Calculations on VMo (100) (Pmmn) (9.2 Å thick film) with DFT-LDA (remark: doubtful: it includes the strain energy of another functional's geometry) yield a surface energy per unit area of 3.58 J/m^2.
Calculations on MnBiO4 (I41/amd) with HISS yield a total magnetic moment per atom of 0.33 μ_B/atom.
Calculations on Ti6RuCu5 (Cmm2) with HSE (remark: doubtful: it includes the strain energy of another functional's geometry) yield an E_form of -0.15 eV/atom.
Calculations on K2CdSbH (010) (P21/m) (7.2 Å thick film) with HSEsol yield an ionization potential of 3.68 eV.
Calculations on Ba2Y2O5 (010) (C2/m) (4.3 Å thick film) with GGA-PBEsol yield an electron affinity (EA) of 1.07 eV.
With vdW-DF2, we obtain for substitutional Li on the Ga site (Li_Ga) in Zr2GaC (R3m) (1 in every 7 substituted) (remark: doubtful: it includes the strain energy of another functional's geometry) a substitution energy E_sub of 1.43 eV.
With MS0, we obtain for IrRh2Pt (R-3m) (remark: doubtful: it includes the strain energy of another functional's geometry) an E_form of -0.03 eV/atom.
With DFT-LDA, we obtain for a neutral Pb-on-Bi antisite in PbBi2Po4 (R-3m) (28-atom cell, from the pure elements) a formation energy E_f of 0.01 eV.
With GGA-PBEsol, we obtain for a neutral Pt monovacancy (V_Pt) in Ti3PtSi4 (Pm) (32-atom host supercell, chemical potentials taken from the elemental phases) a formation energy E_f of 1.60 eV.
Calculations on ZrGeSi2O8 (Pm) with HSE06@PBE yield a computed band gap of 3.49 eV.
Calculations on Sb substituting for Ni in NiSe (R-3m) (1 in 14) with r2SCAN+D3(BJ) yield a unit-cell parameter a of 3.701 Å, a unit-cell parameter c of 18.36 Å, an average distance from the impurity site to the 7 nearest atoms of 2.673 Å and a volumetric strain based on volume per atom of 3.107 %.
Calculations on substitutional Mn on the Ti site (Mn_Ti) in CaTi2O4 (Cmcm) (1 in every 12 substituted) with r2SCAN+rVV10 yield an average DOS within approximately ±0.4 eV of the Fermi level of 0.314 states/eV per atom, a spin polarisation near the Fermi level of -20.07 %, a total spin moment ms of the cell of 3.011 μB and a largest atomic spin magnetic moment of 4.129 μB.
With DFT-LDA, we obtain for In2Te (100) (Cmcm) (4.3 Å thick film) (remark: doubtful: it includes the strain energy of another functional's geometry) a surface energy per unit area of 0.41 J/m^2.
Calculations on substitutional Zr on the Hf site (Zr_Hf) (10-fold site) in HfNiSi (R-3m) (Zr doping level: 8.33%) with r2SCAN0+SOC (remark: doubtful: the cells may differ in a second way, such as a distortion that only some of them made, so their differences needn't come from the stated change) yield a computed largest energy gap near the Fermi level of 1.051 eV and a computed occupied-unoccupied gap of 1.051 eV.
Calculations on Na2CdGeO4 (100) (I-4) (12.8 Å thick film) with GGA-PBEsol yield an electron affinity (EA) of 4.33 eV.
With r²SCAN, we obtain for a neutral O monovacancy (V_O) (next to 1 Ge) in melilite-type Ba2FeGe2O7 (48-atom host supercell) a total spin moment ms of the cell of 16 μB and a largest atomic spin magnetic moment of 3.438 μB.